| Crystal | Space group | System | Theory | CBM deformation potential E_def [eV] |
|---|---|---|---|---|
| TlIn₅S₇ | No. 11 | - | strained cells' levels (r2SCAN, without spin-orbit coupling) | 1.5 |
| LaSc3Se6 | P21/m | - | strained cells' levels (r2SCAN, without spin-orbit coupling) | 2.4 |
| Zn₂BeO₃ | No. 36 | temperature: 600, bands: hse06, carriers: electrons, doping: 19 | strained cells' levels (r2SCAN, without spin-orbit coupling) | 4.4 |
| Ag₂CdSiTe₄ | No. 121 | - | strained cells' levels (r2SCAN, without spin-orbit coupling) | 5.3 |
| AlSe (aluminum monoselenide) | No. 194 | - | strained cells' levels (r2SCAN, without spin-orbit coupling) | 2.9 |
| ordered CdTe₀.₂S₀.₈ | No. 82 | temperature: 600, bands: hse06, carriers: electrons, doping: 19 | strained cells' levels (r2SCAN, without spin-orbit coupling) | 4.1 |
| TlLaSe₂ | No. 166 | - | strained cells' levels (r2SCAN, without spin-orbit coupling) | 2.2 |
| CaFe2O4-type BaLa₂O₄ | - | - | strained cells' levels (r2SCAN, without spin-orbit coupling) | 2.5 |
| B1 yttrium nitride | - | - | strained cells' levels (r2SCAN, without spin-orbit coupling) | 5.2 |
| ZnBe3Te4 | I-42m | temperature: 600, bands: hse06, carriers: electrons, doping: 19 | strained cells' levels (r2SCAN, without spin-orbit coupling) | 2.2 |
| TeSe₃O | No. 1 | - | strained cells' levels (r2SCAN, without spin-orbit coupling) | 1.1 |
| wurtz-stannite Cu₂CdSiSe₄ | - | - | strained cells' levels (r2SCAN, without spin-orbit coupling) | 6.0 |
| NaLuTe₂ | No. 166 | - | strained cells' levels (r2SCAN, without spin-orbit coupling) | 2.9 |
| AgZnGaSe₃ | No. 8 | - | strained cells' levels (r2SCAN, without spin-orbit coupling) | 5.7 |
| AgAlGeTe4 | I-4 | - | strained cells' levels (r2SCAN, without spin-orbit coupling) | 0.5 |
| Zn₃Al₂Te₆ | No. 5 | temperature: 900, bands: hse06, carriers: electrons, doping: 19 | strained cells' levels (r2SCAN, without spin-orbit coupling) | 3.1 |